Calculated properties

According to HSE, lutetium incorporated on the barium sublattice in Ruddlesden-Popper Ba2ZrO4 (space group I4/mmm) (substituted fraction x = 1/10) (remark: doubtful: the k-mesh, or the interpolation on it, may be too coarse) has a theoretical largest spacing between adjacent energy levels near the Fermi level of 4.496 eV, a total spin moment per cell of 0.500 Bohr magnetons and a largest atomic spin magnetic moment of 0.046 Bohr magnetons. According to LDA, arsenic incorporated on the sulfur sublattice (next to 3 Pt) in Sn2PtS2Se4 (space group P3m1) (substituted fraction x = 1/8) (remark: doubtful: it includes the strain energy of another functional's geometry) has an energy of substitution of 0.48 eV. According to r2SCAN+SOC, a neutral hafnium vacancy in Hf2NbPd9 (space group P4/mmm) (24 atoms per supercell, pure elements as reference) has an E_f of 2.43 eV. At the GGA-PBEsol level, zircon-type holmium chromate (remark: doubtful) shows a formation energy from the elements of -2.62 eV per atom. At the GGA-PBEsol level, NbVMoSi2 (space group Cmmm) shows a N(E) within ~0.4 eV of E_F of 0.726 states/eV per atom and a mixing energy relative to Nb2MoSi2 and V2MoSi2 in the P4/mbm structure of 17.29 meV per atom. At the HSE level, the (101) surface of TiBi2 (space group I4/mcm) (11.2 Å film) shows a N(E) within ~0.2 eV of E_F of 0.494 states/eV per atom. At the PET-MAD-S 1.6+D3(BJ) (machine-learned potential) level, gallium vanadate (GaVO4) (space group C2/m) shows an atomic volume of 11.3 Å3/atom. According to GGA-PBEsol, the (110) surface of TiWB2 (space group Amm2) (6.6 Å film) has a workfunction of 4.43 eV. At the rVV10 level, MnTa2S6 (space group C2/m) shows a formation energy from the elements of -1.00 eV per atom. According to r²SCAN, iron incorporated on the ruthenium sublattice in PdRuF6 (space group R-3) (substituted fraction x = 1/4) has a largest atomic spin magnetic moment of 4.090 Bohr magnetons. According to MGGAC, the (10-10) surface of CaIr2RhAl4 (space group R-3m) (6.1 Å film) has a workfunction of 3.15 eV. At the HSE level, a (001) film of FeF2 (about 10 Å thick, with H for the outermost F) (remark: doubtful) shows a theoretical bandgap energy of 2.20 eV. According to LDA, a two-dimensional (2D) nanosheet of GeBiSbTe4 (space group Pm) (1L) (remark: doubtful: it includes the strain energy of another functional's geometry) has a formation energy from the elements of -0.07 eV per atom. At the OFR2 level, cadmium sulfide (CdS) (space group R3m) shows a theoretical largest spacing between adjacent energy levels near the Fermi level of 1.197 eV and a theoretical E_gap (HOMO-LUMO) of 1.197 eV. Experiment gives CdS (P63mc) a band gap of 2.4 eV (bulk). At the optB88-vdW level, the (100) facet of Ba2As (space group I4/mmm) (d_slab = 9.8 Å) shows a workfunction of 2.32 eV. According to PBE0, Cs2KNaAu2As2 (space group Pm) has a theoretical bandgap energy of 2.06 eV. According to r²SCAN, Sc4TiAs5 (space group I4/m) has a N(E) within ~0.4 eV of E_F of 0.342 states/eV per atom. According to HISS, Y3MnAl3Ge2 (space group P-62m) (remark: not the ground state) has a magnetization M of 0.40 μ_B/atom. According to SevenNet-0 (machine-learned potential), KY2MnO5 (space group Immm) has an atomic volume of 13.9 Å3/atom. According to r²SCAN, the (010) facet of YHOSe (space group P21/m) (d_slab = 11.8 Å) has an ionization potential (IP) of 5.12 eV. At the MACE-MPA-0 (machine-learned potential) level, the (010) surface of TiIrO4 (space group Pmn21) (9.1 Å film) shows a surface formation energy of 0.82 J/m^2. At the r²SCAN level, the (001) facet of hafnium monoboride (HfB) (space group Cmcm) (d_slab = 8.0 Å) shows a workfunction of 3.34 eV. According to rVV10, Ti3MoGe8 (space group Pm) has a N(E) within ~0.4 eV of E_F of 0.523 states/eV per atom. According to optB88-vdW, silicon incorporated on the gallium sublattice (site 2 of 4) in In2Ga4P5As (space group P3m1) (substituted fraction x = 1/16) (remark: doubtful: it includes the strain energy of another functional's geometry) has an energy of substitution of 1.25 eV.